DFT results

Ca and Ti co-doped wurtzite GaN (16.7% and 16.7% of cation sites, respectively), (0001) film, biaxial strain ε = +2%, one quasi-random cation arrangement in a Ga32Ca8Ti8N48 cell; DFT (LDA) (remark: not checked against measurements); ε_⊥^S (static, E ⊥ c) 12.68; static k value along c at fixed strain 14.87
wurtzite BeO with 50% Mg on the cation sublattice, stress-free, Be24Mg24O48 SQS supercell, one configuration; hybrid DFT (HSE06) (remark: not checked against measurements); ε_⊥^S (static, E ⊥ c) 7.57; static k value along c at fixed strain 10.03; ordinary component of the high-frequency dielectric tensor, E ⊥ c 2.84; ε_zz^∞ (z ∥ c) 2.88
Mg and Sn co-doped wurtzite AlN (16.7% and 16.7% of cation sites, respectively), stress-free, Al32Mg8Sn8N48 SQS supercell, one configuration; r2SCAN+rVV10; ε_⊥^S (static, E ⊥ c) 8.69; static k value along c at fixed strain 10.25
Mg and Si co-doped wurtzite GaN (16.7% and 16.7% of cation sites, respectively), (0001) film, biaxial strain ε = +2%, one quasi-random cation arrangement in a Ga32Mg8Si8N48 cell; DFT (LDA) (remark: not checked against measurements); ε_⊥^S (static, E ⊥ c) 10.44; static k value along c at fixed strain 11.00
wurtzite GaN with 2.08% B on the cation sublattice, stress-free, Ga47BN48 SQS supercell, one configuration; DFT-PBEsol (remark: not checked against measurements); ε_⊥^S (static, E ⊥ c) 10.16; static k value along c at fixed strain 11.22
wz-Al0.67Sc0.33N with Ge and compensating vacancies on 6.25% and 2.08% of the cation lattice sites, respectively, stress-free, Al28Sc16Ge3N48 SQS supercell, one configuration; DFT (LDA); ε_⊥^S (static, E ⊥ c) 10.10; static k value along c at fixed strain 14.26
wurtzite GaN with Li on 4.17% of the cation sites and Zr on 8.33% of the cation sites, stress-free, one quasi-random Ga42Zr4Li2N48 cell; DFT (r2SCAN) (remark: not checked against measurements); ε_⊥^S (static, E ⊥ c) 10.32; static k value along c at fixed strain 11.97
wurtzite Zn0.67Mg0.33O with 8.33% Ca on the cation sublattice, stress-free, Zn28Mg16Ca4O48 SQS supercell, one configuration; DFT-PBEsol (remark: not checked against measurements); ε_⊥^S (static, E ⊥ c) 7.90; static k value along c at fixed strain 9.20